| Crystal | Symmetry | Theory | Result |
|---|---|---|---|
| ThPSe | P4/nmm | r²SCAN | V_zz at the Se nucleus -4.76 ×10²¹ V/m²; Se quadrupolar asymmetry parameter η_Q 0.00 |
| Na2Co5Mo4O16Cl4 | P-1 | r2SCAN+U | elastic constant C44 23.8 GPa; elastic constant C55 26.0 GPa; elastic constant C66 21.7 GPa; elastic constant C14 -3.7 GPa; elastic constant C15 -1.6 GPa; elastic constant C16 -2.9 GPa |
| Sr2CaScSe4 | P2/m | r2SCAN+rVV10 | Sc–Se nearest-neighbor distance 2.82 Å; Ca–Se nearest-neighbor distance 2.91 Å; Sr–Se nearest-neighbor distance 3.03 Å |
| CoMn5Se12 | C2/m | r2SCAN+rVV10 | electronic density of states at the Fermi level N(E_F) 0.28 per eV per atom |
| C4H10N4Na2O7 | P-1 | HSE06 | theoretical direct band gap 4.35 eV; theoretical electronic band gap E_g with SOC included 4.35 eV |
| MoN | P63/mmc | r²SCAN | mean Bader charge on molybdenum atoms 1.43 e; mean Bader charge on nitrogen atoms -1.43 e |
| LiNd4Ge4 | Pnma | r²SCAN | mean Bader charge on lithium atoms 0.86 e; mean Bader charge on neodymium atoms 1.40 e; mean Bader charge on germanium atoms -1.62 e |
| GdScZn4 | P6/mmm | r²SCAN | number of 3d electrons per zinc atom in filled states 9.9; band center ε_3d − E_F of occupied Zn states -7.23 eV |
| Cs2LiAmCl6 | Fm-3m | HSE06 | theoretical direct band gap 2.98 eV |
| WRu5 | Amm2 | r²SCAN | bare conduction-electron plasma energy E_p 6.32 eV; minimum Drude plasma frequency over polarization directions 5.19 eV; ħω of the lowest plasmon 10.98 eV; solar energy absorption of an opaque layer 30 %; T_lum (film thickness 10 nm) 8 %; hyperbolic spectral bandwidth Δ(ħω) 0.00 eV |
| Cu5NiS4 | Pmmn | r²SCAN | electronic density of states at the Fermi level N(E_F) 0.40 per eV per atom |
| BiScO3 | P21/c | r2SCAN shifted to the HSE06 gap | energy at which direct absorption first reaches 1 per micrometre 4.12 eV; theoretical absorption threshold measured from the band-gap energy 0.27 eV; energy at which direct absorption first reaches 10 per micrometre 4.59 eV; direct-transition absorption coefficient α(589 nm) 0.00 per μm; ideal solar cell efficiency η (thickness L = 0.5 μm, direct absorption) 0.0 % |